Crystal, Symmetry, System, Theory, Remark, Luminescence band maximum for radiative capture of an electron by the defect with charge +1 [eV]
Si2CN4, "Aea2, no. 41", substitutional vanadium impurity at the C site, r²SCAN with HSE06 band edges, such peaks were too low in GaN; this method missed its lab check on levels, 2.42